DFT results

| Compound | Space group | System | Functional | Remark | Result |
|---|---|---|---|---|---|
| ZnPbO3 | R-3, rhombohedral | - | r2SCAN+rVV10 | - | shear modulus 47 GPa; Young's modulus 129 GPa |
| ZnCu2SiTe2S2 | C2, monoclinic | - | r2SCAN+rVV10 | with spin-orbit coupling | energy above competing phases 51 meV/atom |
| β-bismuth arsenate | - | - | r2SCAN+rVV10 | - | net magnetic moment 0.00 μB/atom |
| (001)-oriented Ti3Te2 surface | I4/mmm, tetragonal | - | r2SCAN+rVV10 | - | work function 4.21 eV |
| Ir7Y3B2 | R-3m, rhombohedral | point defect V_Y^{×} | r²SCAN | - | change of the net moment by a vacancy 0.00 μB |
| Pd8Pt7TaF48 | P-1 | - | r2SCAN0 | - | formation energy -1.83 eV/atom |
| Ca2VO4 | P21/c | (001) surface, on: anion | r2SCAN+U | - | adsorption energy of H on an anion 0.21 eV |
| BiSc24In7S48 | R3 | - | r2SCANh | - | calculated band gap with spin-orbit coupling 2.17 eV; density 3.50 g/cm³; energy above competing phases 46 meV/atom |
| (100)-oriented antiperovskite RhMn3N surface | Pm-3m, cubic | - | r²SCAN | - | surface energy 1.59 J/m2 |
| (001)-oriented Ir3Hf2Ca surface | P4/mmm, tetragonal | - | PET-MAD, on structures that it relaxed and DFT didn't | on (001) | barrier to splitting gaseous H2O by a learned potential, which relaxed the structures 0.00 eV |
| Ca2P2Se6 | P21/c, monoclinic | - | HSE06 with spin-orbit coupling where it matters, averaged at 300 K, over all directions | - | mean hole mass in HSE06 1.75 mₑ |
| MoLuO4 | P-1, triclinic | - | HSE | - | calculated band gap 1.98 eV |